{"compound": "infinite-layer CaCuO₂", "system": "point defect Hf_Ca, sublattice concentration 1/8", "method": "PBEsol+DMFT", "maximum long-time d-shell magnetic moment in the paramagnetic phase [μB]": 0.094, "max. instantaneous d moment [μB]": 0.666}